DFT results

We ran RPBE on r²SCAN geometries on Mn(i) in MoSi2 (molybdenum disilicide) in I4/mmm (remark: not checked against measurements; may not be converged with the cell's size) and found that its Mn defect formation energy (reference: elemental bulk Mn) is 4.27 eV.
When interstitial Rh in amorphous GeS2 (charge state +3, EF at midgap, averaged over the lowest-energy site of each cell) is calculated with DD-PBE0 on r²SCAN geometries (remark: not checked against measurements; a learned potential made the glass; the guest binds to a flaw of the glass in some cells; charge or spin leaves the guest in some cells; an electronic state is unsure; the glass settled further in some cells), the solution energy referenced to the isolated Rh atom is -1.85 eV.
We ran r²SCAN on Nb(Ru) in RuSi (ruthenium monosilicide) in Pm-3m (remark: not checked against measurements; may not be converged with the cell's size) and found that its defect formation energy of dissolved Nb, chemical potentials fixed by bulk Nb and bulk Ru is 1.52 eV.
When interstitial Cd in NbC in Fm-3m is calculated with PBEsol on r²SCAN geometries (remark: not checked against measurements; the ideal crystal is unstable in this method; it pushes an atom of C off its site), the Cd defect formation energy (reference: elemental bulk Cd) is 9.80 eV.
We ran PBEsol on rescaled r²SCAN geometries on sulfur trapped by the nitrogen vacancy in Ti2N (dititanium nitride) in P4_2/mnm (S adjacent to 6 Ti, relative to the defect-free crystal and gas-phase S2, pure N as reservoir for the removed N) (remark: not checked against measurements) and found that its energy of solution ΔE_sol (ZPE not included) is 1.67 eV and its dissolution energy with r2SCAN zero-point correction is 1.73 eV.
When Sn(i) in NbB2 (niobium diboride) in P6/mmm is calculated with RPBE on r²SCAN geometries (remark: not checked against measurements; it pushes an atom of B off its site), the Sn defect formation energy (reference: elemental bulk Sn) is 12.58 eV.
We ran optB86b-vdW on r²SCAN geometries on Cr(Ir) in IrO2 (iridium oxide) in P4_2/mnm (chemical potentials bounded by the elemental phases or spontaneous vacancy formation, competing compounds not considered) (remark: not checked against measurements) and found that its defect formation energy of dissolved Cr, Ir-rich chemical potentials, bulk Cr reference is -3.36 eV and its defect formation energy of dissolved Cr, O-rich chemical potentials, bulk Cr reference is -6.20 eV.
We ran PBEsol on r²SCAN geometries on interstitial Ag in amorphous HfSiO4 (charge state +1, EF at midgap, averaged over the lowest-energy site of each cell) (remark: not checked against measurements; a learned potential made the glass) and found that its formation energy in the Ag-rich limit (bulk Ag reference) is 1.07 eV and its solution energy referenced to the isolated Ag atom is -2.01 eV.
When Pt on N's site in TaN in P-62m (rich limits set by the pure elements or spontaneous vacancies, ignoring other compounds) is calculated with optB86b-vdW on r²SCAN geometries (remark: not checked against measurements; may not be converged with the cell's size), the defect formation energy of dissolved Pt, Ta-rich chemical potentials, bulk Pt reference is 5.03 eV and the defect formation energy of dissolved Pt, N-rich chemical potentials, bulk Pt reference is 7.71 eV.
When interstitial Ga in amorphous Ta4N (atom relaxed after insertion at the largest voids, unweighted mean over sites) is calculated with RPBE on r²SCAN geometries (remark: not checked against measurements; a learned potential made the glass), the formation energy in the Ga-rich limit (bulk Ga reference) is -0.49 eV.
When Mg(Nb) in Nb4N3 in I4/mmm (most stable of the symmetry-inequivalent sites, chemical-potential limits from the pure elements or the onset of spontaneous vacancies, other compounds neglected) is calculated with PBEsol on r²SCAN geometries (remark: not checked against measurements), the defect formation energy of dissolved Mg, Nb-rich chemical potentials, bulk Mg reference is 0.49 eV and the defect formation energy of dissolved Mg, N-rich chemical potentials, bulk Mg reference is -1.55 eV.
When Ge on Ni's site in NiSi2 in Fm-3m is calculated with optB86b-vdW on r²SCAN geometries (remark: not checked against measurements), the defect formation energy of dissolved Ge, chemical potentials fixed by bulk Ge and bulk Ni is 3.69 eV.
We ran PBEsol on rescaled RPBE geometries on I trapped at a vacancy in Ni in Fm-3m (ferromagnetic, I next to 12 Ni, including the vacancy's formation, I taken from HI with release of H2) (remark: not checked against measurements) and found that its energy of solution ΔE_sol (ZPE not included) is 2.01 eV and its dissolution energy with RPBE zero-point correction is 2.03 eV.
We ran optB86b-vdW on r²SCAN geometries on Mn(V) in V2AlC (vanadium aluminum carbide) in P6_3/mmc (remark: not checked against measurements) and found that its defect formation energy of dissolved Mn, chemical potentials fixed by bulk Mn and bulk V is 0.95 eV.
We ran PBEsol on r²SCAN geometries on interstitial Na in Ti2AlC in P63/mmc (remark: not checked against measurements; a structure wasn't relaxed in its final electronic state; it pushes an atom of Al off its site) and found that its Na defect formation energy (reference: elemental bulk Na) is 3.55 eV.
When Sc(Nb) in Nb (niobium) in Im-3m is calculated with PBEsol on r²SCAN geometries (remark: not checked against measurements), the Sc defect formation energy (reference: elemental bulk Sc) is 0.61 eV.
When Zr on Al's site in ScAl in Pm-3m (rich limits set by the pure elements or spontaneous vacancies, ignoring other compounds) is calculated with r²SCAN (remark: not checked against measurements), the defect formation energy of dissolved Zr, Sc-rich chemical potentials, bulk Zr reference is -0.32 eV and the defect formation energy of dissolved Zr, Al-rich chemical potentials, bulk Zr reference is 0.67 eV.
We ran r²SCAN+rVV10 on rescaled r²SCAN geometries on B(i) in Ta2N (ditantalum nitride) in P-31m (preferred site, B from B2H6 with H2 evolution) (remark: not checked against measurements; the lowest interstitial has a host atom off its site, which may take a high barrier to reach; in the undisturbed crystal it would dissolve less, bind to vacancies more strongly and perhaps move faster) and found that its energy of solution ΔE_sol (ZPE not included) is 0.14 eV and its dissolution energy with r2SCAN zero-point correction is -0.17 eV.
When Ru on Mo's site in Mo3Si in Pm-3n is calculated with r²SCAN (remark: not checked against measurements), the defect formation energy of dissolved Ru, chemical potentials fixed by bulk Ru and bulk Mo is 0.53 eV.
When amorphous BN (sp²-bonded) containing one interstitial Y atom (charge state +3, EF at midgap, averaged over the lowest-energy site of each cell) is calculated with r²SCAN+rVV10 on r²SCAN geometries (remark: not checked against measurements; the glass is a bond-switching model; the glass settled further in some cells), the formation energy in the Y-rich limit (bulk Y reference) is -0.66 eV and the solution energy referenced to the isolated Y atom is -5.00 eV.
When a vanadium dopant on a Nb site in NbAl3 (niobium trialuminide) in I4/mmm (chemical potentials bounded by the elemental phases or spontaneous vacancy formation, competing compounds not considered) is calculated with PBEsol on r²SCAN geometries (remark: not checked against measurements), the defect formation energy of dissolved V, Nb-rich chemical potentials, bulk V reference is 0.70 eV and the defect formation energy of dissolved V, Al-rich chemical potentials, bulk V reference is -1.00 eV.
We ran r²SCAN on amorphous SiO2 (densified) containing one interstitial Mo atom (charge state +2, EF at midgap, averaged over the lowest-energy site of each cell) (remark: not checked against measurements; the glass is a bond-switching model) and found that its formation energy in the Mo-rich limit (bulk Mo reference) is 4.63 eV and its solution energy referenced to the isolated Mo atom is -0.98 eV.
We ran RPBE on r²SCAN geometries on Au on Al's site in RhAl in Pm-3m (rich limits set by the pure elements or spontaneous vacancies, ignoring other compounds) (remark: not checked against measurements) and found that its defect formation energy of dissolved Au, Rh-rich chemical potentials, bulk Au reference is 0.37 eV and its defect formation energy of dissolved Au, Al-rich chemical potentials, bulk Au reference is 1.96 eV.
When one N2 molecule in a-SiOₓ (x = 1.75, Si40O70 model) (lowest-energy site in one cell, centered 3.4 Å from the nearest atom of the pristine glass, shortest contact N–O 3.31 Å) is calculated with r²SCAN on r²SCAN+rVV10 geometries (remark: not checked against measurements; the glass is a bond-switching model), the insertion energy (from the gas phase, negative when bound) is -0.10 eV.
When Al(Nb) in NbSi2 (niobium disilicide) in P6_222 (chemical potentials bounded by the elemental phases or spontaneous vacancy formation, competing compounds not considered) is calculated with r²SCAN (remark: not checked against measurements), the defect formation energy of dissolved Al, Nb-rich chemical potentials, bulk Al reference is 3.32 eV and the defect formation energy of dissolved Al, Si-rich chemical potentials, bulk Al reference is 1.72 eV.